Simulation summary

Calculations on Cd₅Pb₃S₂Se₂Te₄ (space group Fmmm, #69) with DFT-r2SCAN yield a volume of 27.6 Å³ per atom. Calculations on CrAl₂ (space group I4₁/amd, #141) with DFT-r2SCAN yield a volume of 14.7 Å³ per atom. Calculations on In₅As₂Sb₃ (space group R-3m, #166) with DFT-PBEsol yield a volume of 25.5 Å³ per atom. Calculations on MnFe₆Ga (space group P-6m2, #187) with PET-OMat-S (machine-learned potential) yield a volume of 11.5 Å³ per atom.